{"compound": "Bi3Sn2In5Au5", "space_group": "#160", "system": "substitutional platinum on the gold site (Pt_Au) (next to 3 Bi, 2 In and 3 Sn), 20% Pt doping", "method": "r2SCAN-L", "N(E) within ~0.4 eV of EF [states/eV per atom]": 0.409}